Computed values

BaO3Ta [Pm-3m, cubic], -2% equibiaxial strain in (001); PET-OMat-S (machine-learned potential); energy relative to the unstrained cell 13.91 meV/atom; mean in-plane stress, positive in tension -8.347 GPa
hcp palladium, -2% equibiaxial strain in (10-10); GFN1-xTB (tight binding); energy relative to the unstrained cell 0.465 meV/atom; mean in-plane stress, positive in tension -0.851 GPa
NbP2Ta [Imm2, orthorhombic], +0.5% equibiaxial strain in (010); LDA; energy relative to the unstrained cell 0.746 meV/atom; mean in-plane stress, positive in tension 1.761 GPa
Fe2NiNO [I4mm], -2.4% biaxial strain in the (100) plane, other dimensions held; SevenNet-0 (machine-learned potential); energy relative to the unstrained cell 37.80 meV/atom; mean in-plane stress, positive in tension -26.91 GPa
Ba2LaO6Ta [C2/m, monoclinic], +1% equibiaxial strain in (001); PBEsol; energy relative to the unstrained cell 1.621 meV/atom; mean in-plane stress, positive in tension 1.735 GPa
rock salt sodium hydride, -0.75% equibiaxial strain in (001); PBE; energy relative to the unstrained cell 0.316 meV/atom; mean in-plane stress, positive in tension -0.502 GPa
HfO2 (hafnium oxide) [P42/nmc, tetragonal], +3% equibiaxial strain in (110), other strain components zero; PET-OMat-S (machine-learned potential); energy relative to the unstrained cell 24.18 meV/atom; mean in-plane stress, positive in tension 10.47 GPa
cubic strontium fluoride [Fm-3m, cubic], -0.8% equibiaxial strain in (110); MACE-MPA-0 (machine-learned potential); energy relative to the unstrained cell 0.805 meV/atom; mean in-plane stress, positive in tension -0.961 GPa
AsGa2In2P3 [R3m, rhombohedral], ε_[0001] = +1.5%, uniaxial; MACE-MPA-0 (machine-learned potential); energy relative to the unstrained cell 1.711 meV/atom; uniaxial stress, positive in tension 1.512 GPa
Mg4S2SeTe [P3m1, trigonal], -4.5% equibiaxial strain in (0001); PBE; energy relative to the unstrained cell 30.24 meV/atom; mean in-plane stress, positive in tension -4.239 GPa
pyrophanite (manganese titanate), -3% equibiaxial strain in (0001); rigid-ion Morse (force field); energy relative to the unstrained cell 24.17 meV/atom; mean in-plane stress, positive in tension -11.95 GPa
AsGaInP [Cm, monoclinic], -3% equibiaxial strain in (001); PBE; energy relative to the unstrained cell 16.52 meV/atom; mean in-plane stress, positive in tension -3.582 GPa